Calculated properties

clean (111) facet of Cu, reaction Hf(NMe2)4 → C8H23HfN4* + H* (by C-H scission; Hf(NMe2)4 = tetrakis(dimethylamido)hafnium) at a full inhibitor layer of 2,2,6,6-tetramethyl-3,5-heptanedione (enol) (bound by Hthd → C11H19O2* + ½ H2; 1.3 per nm²), in-plane cell area 1.48 nm² by r2SCAN+rVV10 (remark: the inhibitors move aside, over an unknown barrier) → Bader charge of the reacting Cu atom at the transition state 0.08 e, Bader charge of the reacting C atom at the transition state 0.55 e, Bader charge of the reacting H atom at the transition state -0.27 e